Simulation summary

low-density amorphous structure of InGaZnO₄ at 4.75 grams per cubic centimetre, Zn atom (bonded to 4 O; 3.55 Å from the defect) at interstitial H (charge +1; as a hydroxyl; nearest metals Zn at 2.4 Å, In at 2.5 Å, Zn at 2.8 Å, Zn at 2.9 Å and Ga at 3.2 Å) by LAK on r2SCAN geometries (remark: such values missed their lab check; a learned potential made the glass; includes a lasting rearrangement of the glass) => electric quadrupole interaction constant C_Q(⁶⁷Zn) 38.1 MHz